RPBE//r2SCAN+rVV10 run on bare α-quartz SiO2(0001), closed by siloxane bridges, reaction GaMe3 → GaMe2* + Me* (dissociative adsorption), 1.44 nm² cell (remark: not checked against measurements) finished: energy of adsorption of the unreacted species (exothermic taken as negative) = 0.28 eV